CuGaTe2 in R-3m, no. 166, (11-20) slab, slab thickness = 6.0 Å by rSCAN → work function 4.87 eV
TaNbC2 in R-3m, (11-20) surface, 9.4 Å film by r²SCAN → work function 3.83 eV
ordered RuGe0.5Si0.5 in P21, no. 4, (100) slab, slab thickness = 9.6 Å by GGA-PBE → work function 4.58 eV
Ti2NbAl3 in P-3m1, no. 164, (10-10) slab, slab thickness = 7.8 Å by GGA-PBE → work function 4.00 eV
AuBi2, (111) surface slab, ~8 Å thick by r²SCAN+rVV10 → work function 4.13 eV
AuAgIn in F-43m, no. 216, (110) slab, slab thickness = 6.8 Å by GGA-PBEsol → work function 4.31 eV
CoPdSi2 in P21, (001) surface, 9.3 Å film by GGA-PBEsol → work function 4.80 eV
L21 NbRu2Al, (110) slab, slab thickness = 4.4 Å by GGA-PBEsol → work function 4.70 eV